First-principles data

Task: estimate the HSE06 hybrid DFT result for a Se atom occupying an O lattice site in α-Al2O3 [R-3c, rhombohedral] (charge +1, spin 1/2, about C2 symmetry, nucleus: Se with 4 Al at 2.18 to 2.33 Å, part of the defect and with the most spin) (remark: this charge is never the stable one; the isotropic part lacks core polarization; in a test radical the isotropic part was over 25% off the all-electron value).
Answer: isotropic part of the ⁷⁷Se hyperfine interaction 31.3 MHz and axial part b of the ⁷⁷Se hyperfine interaction (A∥ = a_iso + 2b) 386 MHz

Q: What does PBEsol on HSE06 geometries give for the Se-H pair (Se(Si)–H(i)) in diamond cubic Si (charge 0, spin 1/2, about C3v symmetry, nucleus: Se with 3 Si at 2.45 Å, part of the defect, 2.45 Å from the atom with the most spin) (remark: the cell is far too small for this state; the isotropic part lacks core polarization; in a test radical the isotropic part was over 25% off the all-electron value)?
A: The isotropic part of the ⁷⁷Se hyperfine interaction is 639 MHz and the axial part b of the ⁷⁷Se hyperfine interaction (A∥ = a_iso + 2b) is 11.7 MHz.